Computed values

According to r2SCAN meta-GGA, a self-trapped hole in AgZnPS4 (space group Pna21) (remark: no self-trapped carrier was found) has a self-trapping energy E_ST of 0.00 eV.

At the r²SCAN+rVV10 level, a self-trapped electron polaron in C2H10N2O6P2Zn2 (space group P2_1/c) shows a self-trapping energy E_ST of 0.94 eV, a level position below the CBM of 3.12 eV and a distortion energy E_dist of 2.18 eV.